Simulation summary

When the reaction H2O* + O* → 2 OH* on Mo/N-terminated β-Mo2N(001) is calculated with rev-vdW-DF2 (remark: this method missed its lab check; no saddle, as the path falls straight to the products; the top lies below the separated reactants or products), the barrier along the proposed path, relative to the separately adsorbed reactants is -0.33 eV. We ran r²SCAN+rVV10 on Ce-doped polar orthorhombic Hf₀.₅Zr₀.₅O₂ (Pca2₁) with Ce on 18.8% of cation sites (zero pressure, one Hf₁₃Zr₁₃Ce₆O₆₄ SQS) (remark: not checked against measurements) and found that its computed electronic band gap (counting any defect levels) is 2.2 eV. We ran HSE06 (relaxed in HSE06) + transition-state theory with r²SCAN prefactors on hydrogen interstitial defect in amorphous In-Ga-Zn oxide of metal composition In:Ga:Zn = 1:1:4 (mean value over samples) (remark: a learned potential made the glass; the activation energy is too high, to judge by measurements) and found that its log10(D [cm²/s]) (q = +1, T = 100 °C) is -17.0, its log10(D [cm²/s]) (q = +1, T = 200 °C) is -13.6, its log10(D [cm²/s]) (q = +1, T = 300 °C) is -11.4 and its log10(D [cm²/s]) (q = +1, T = 400 °C) is -9.9. We ran r²SCAN+rVV10 on a single Ir adatom on uncoated TiN(100) (without surface reaction) (remark: this method missed its lab check) and found that its atomic binding energy to the surface, referenced to the atom in vacuum (positive if bound) is 4.67 eV.